DFT results

Compound & Symmetry & Case & Theory & Remark & Result \\
\hline
N$_2$O/r-SnO$_2$(110) (clean) & - & undissociated, 0.78 molecules/nm² & r2SCAN+rVV10 & depends on the slab's thickness & E$_{slab}$+ads − E$_{slab}$ − E$_{ads}$,free -0.65 eV \\
amorphous Al2O3 on bixbyite In2O3(001) & - & Al atom (bonded to 6 O at 1.78 to 2.26 Å; 5.7 Å into the amorphous Al2O3 from the interface) in a stack & HSE06 & one small model of the interface & aluminum partial atomic charge (IAO scheme, ground state) 1.26 e \\
P21/c-phase Hf$_{0.5}$Zr$_{0.5}$O$_2$ with 3.12% of cation sites Y, 3.12% of cation sites Sc and 1.56% of O sites vacant to compensate charge & - & zero external stress, random alloy modelled by one Hf$_{15}$Zr$_{15}$YScO$_{63}$ SQS & PBEsol & not checked against measurements & total energy difference with respect to the polar Pca2_1 polymorph -50.3 meV per formula unit \\
perovskite SrZrO3 & - & (111) film at 0% biaxial strain, space group Pnma & r2SCAN+rVV10 & not checked against measurements & CN_eff(Zr) 6; Δr$_{max}$(Zr) from the ideal site 0.00 Å; Δr$_{max}$(O) from the ideal site 0.45 Å \\
zinc-blende gallium phosphide & F$\bar{4}$3m & interstitial Na diffusion, path: the lowest for long-range travel, charge +1 & HSE06 & not checked against measurements & migration energy 1.10 eV \\
α-gallium nitride & - & interstitial Pd diffusion, path: the lowest for long-range travel within one plane, charge 0 & PBEsol & not checked against measurements & lowest eigenvalue of the saddle-point elastic dipole tensor relative to the orientation-averaged ground state (positive for lattice expansion) -3.7 eV; intermediate principal value of the saddle-point elastic dipole tensor relative to the orientation-averaged ground state (positive = expansive) -1.4 eV; largest principal value of the saddle-point elastic dipole tensor relative to the orientationally averaged ground-state dipole tensor (positive for lattice expansion) 3.7 eV \\
gaseous Sb(NH2) & - & name: amidoantimony & PBE0-D3(BJ)//ωB97X-D3(BJ) & the singlet is spin-contaminated, so the true gap may differ much; a ground state's spin is unsure & S–T gap E$_{singlet}$ − E$_{triplet}$ (without ZPVE) 0.18 eV \\
gas-phase dissociative ionization e⁻ + MoCpCl2 → MoCpCl + Cl⁺ + 2 e⁻ & - & - & B2GP-PLYP-D3(BJ)//ωB97X-D3(BJ) & not checked against measurements & reaction threshold energy from thermochemistry at 0 K 16.67 eV \\
lone Bi atom on a free-standing graphene membrane with a 21.8° tilt grain boundary consisting of pentagons and heptagons & - & in its adsorbed configuration & r2SCAN+rVV10 & - & Bader charge of Bi 0.03 e; Hirshfeld magnetic moment of Bi 2.84 Bohr magnetons; spin moment of the whole cell (N↑ − N↓) 3 Bohr magnetons; closest Bi–C distance 3.74 Å \\
hexagonal tantalum nitride & P$\bar{6}$m2 & freestanding 0.73-nm-thick (11$\bar{2}$0)-oriented thin film, 5 ML, T = 300 K, I ∥ [1$\bar{1}$00] & RPBE on rescaled r2SCAN geometries & not checked against measurements; functionals differ widely on its moments; very sensitive to the Fermi level & ballistic conductance per unit width at E − E$_F$ = -0.2 eV 3.01 G₀/nm; ballistic conductance per unit width at E − E$_F$ = -0.1 eV 2.45 G₀/nm; ballistic conductance per unit width at E − E$_F$ = +0.1 eV 0.966 G₀/nm; ballistic conductance per unit width at E − E$_F$ = +0.2 eV 1.60 G₀/nm \\
the gas-phase dissociation GaCl3(AsH3) → GaCl3 + AsH3 & - & - & B2GP-PLYP-D3(BJ)//ωB97X-D3(BJ) & not checked against measurements & energy required to break the bond at T = 0 K 0.65 eV \\
free-standing HfO$_2$ slab (parent phase: polar orthorhombic Pca21, orientation: (111), cation layers: 4) & - & c as polar axis, F⁻ bound to the positive polar surface and F on O sites of the negative one, areal density 1 per 45 Å² each & r2SCAN+rVV10 & not checked against measurements & surface stress component parallel to the 7.11 Å lattice vector (positive = tensile) 4.17 N/m; surface stress component perpendicular to the 7.11 Å axis (positive in tension) 3.29 N/m; absolute value of the shear surface stress τ$_{xy}$ with x parallel to the 7.11 Å lattice vector 0.07 N/m \\